Computed values

r²SCAN gives scheelite-type strontium molybdate (I41/a, #88) a theoretical lowest direct bandgap of 4.16 eV. r2SCAN+rVV10 predicts that Rb2TlAuS2 (Cc) has a theoretical lowest direct bandgap of 2.02 eV. r2SCAN+U gives SrLaCoO4 (P4/nmm, #129) a theoretical lowest direct bandgap of 1.59 eV. HSE06 gives CsBH4S4 (Cc) a theoretical lowest direct bandgap of 5.17 eV. HSE06 gives HeLaOBr (P4/nmm, #129) a theoretical lowest direct bandgap of 5.66 eV. r2SCAN+U predicts that Ba2NiRhO6 (Fm-3m, #225) has a theoretical lowest direct bandgap of 0.52 eV. r2SCAN+D3 predicts that S3O4Cl4 (P1, #1) has a theoretical lowest direct bandgap of 2.94 eV. HSE06 predicts that Lu3BiO6 (Cmc21, #36) has a theoretical lowest direct bandgap of 2.66 eV. r²SCAN gives Ag3F8 (P-1, #2) a theoretical lowest direct bandgap of 0.72 eV. r²SCAN predicts that ordered MnSe0.5S0.5 (P-6m2, #187) has a theoretical lowest direct bandgap of 1.68 eV. HSE06 predicts that Pr2CuGaO6 (P21/c, #14) (remark: 4f levels left out) has a theoretical lowest direct bandgap of 2.16 eV. HSE06 predicts that RbBiSe2 (R-3m) has a theoretical lowest direct bandgap of 2.10 eV. HSE06 gives Rb2PdSe6 (P-4, #81) a theoretical lowest direct bandgap of 1.43 eV. r2SCAN+U gives RbCrClF2 (Cmcm, #63) a theoretical lowest direct bandgap of 2.39 eV. HSE06 predicts that Li2HfSe2S (Immm, #71) has a theoretical lowest direct bandgap of 1.99 eV and a calculated density of 5.43 g/cm3. r2SCAN0 predicts that NaMgF3 (Pnma) has a theoretical lowest direct bandgap of 10.89 eV, a calculated density of 3.18 g/cm3 and a formation energy ΔEcp relative to the most competing phases of -24 meV per atom. When it is measured, the density is 3.058 g/cm³ (orthorhombic perovskite, 298 K).